1. Heusler Co2FeSn (Fm-3m, #225): PET-OMat-S (machine-learned potential) Hill-averaged shear modulus G_H 45.54 GPa, VRH-averaged elastic modulus E 124.4 GPa, single-crystal elastic constant C11 181.4 GPa, single-crystal elastic constant C12 141.6 GPa, single-crystal elastic constant C44 78.48 GPa, Voigt-Reuss-Hill Poisson ratio ν_VRH 0.366
2. In5P4Sb (I-4): PET-OMat-S (machine-learned potential) Hill-averaged shear modulus G_H 28.28 GPa, VRH-averaged elastic modulus E 71.75 GPa, single-crystal elastic constant C11 83.48 GPa, single-crystal elastic constant C12 32.21 GPa, single-crystal elastic constant C13 39.25 GPa, single-crystal elastic constant C33 76.81 GPa
3. monoclinic CsH2O3PS (Cm, #8): PBEsol Hill-averaged shear modulus G_H 13.04 GPa, VRH-averaged elastic modulus E 33.06 GPa, Voigt-Reuss-Hill Poisson ratio ν_VRH 0.268, longitudinal sound velocity v_l (polycrystalline) 3.631 km s⁻¹, v_t (polycrystal) 2.045 km s⁻¹
4. tetragonal CoMn4PdTa6 (I4/mmm, #139): PET-OMat-S (machine-learned potential) Hill-averaged shear modulus G_H 67.79 GPa, VRH-averaged elastic modulus E 184.2 GPa, single-crystal elastic constant C11 307.1 GPa, single-crystal elastic constant C12 176.1 GPa, single-crystal elastic constant C13 182.2 GPa, single-crystal elastic constant C33 265.5 GPa